DFT results

r2SCAN ΔSCF on r2SCAN+rVV10 geometries gives a Cl atom (in Cl3HfMgO; bonded to Hf) of the adsorbed product of the step Mg-O-H* + HfCl4 → Mg-O-HfCl3* + HCl (earlier: MgCp2 binds at O-H and loses Cp as CpH, then H2O replaces the grafted group's Cp with OH, releasing CpH) on α-cristobalite SiO2(101) surface with 4.9 single silanol groups per nm² (areal coverage of 0.61 per square nanometer) (remark: not checked against measurements; the product may have lower forms) a Cl 2p3/2 binding energy minus that of Cl bonded to Hf in gaseous HfCl4 of -1.26 eV, a ΔBE_initial(Cl 2p3/2) vs. Cl bonded to Hf in HfCl4(g) of -0.84 eV and a final-state relaxation contribution to the Cl 2p3/2 chemical shift from chlorine bonded to hafnium in the free HfCl4 molecule of -0.42 eV.
RPBE ΔSCF on r2SCAN+rVV10 geometries predicts that a Cl atom (bonded to Nb) of intact adsorbed NbCl5 on pristine ruthenium (0001) substrate (areal coverage of 0.99 per square nanometer) (remark: not checked against measurements; a charge-transfer final state, so the main line may lie higher) has a Cl 2p3/2 CLS w.r.t. Nb-bound Cl in NbCl5(g) (heavy-neighbour distance 2.27 Å, adsorbate-free surface WF added) of -3.60 eV.
PBEsol ΔSCF on r2SCAN+rVV10 geometries gives a Cl atom (bonded to Ta; Cl-Ta 2.36 Å) of intact adsorbed TaCl5 on bare α-Al2O3(0001) (coverage 0.73 per nm²) (remark: not checked against measurements) a shift in chlorine 2p3/2 binding energy from that of chlorine bonded to tantalum at a distance of 2.32 Å in TaCl5 vapour of -2.11 eV.
PBEsol ΔSCF on r2SCAN+rVV10 geometries predicts that a Cl atom (bonded to Al; accepting an H bond from N) of intact adsorbed AlMe2Cl on (NH2 + H)/Si(100)-(2×1) (one pair per dimer, all NH2 on one side of the row) (areal coverage of 0.85 per square nanometer) (remark: not checked against measurements) has a core-level Cl 2p3/2 binding-energy shift (relative to Cl bonded to Al in gaseous AlMe2Cl) of -2.61 eV.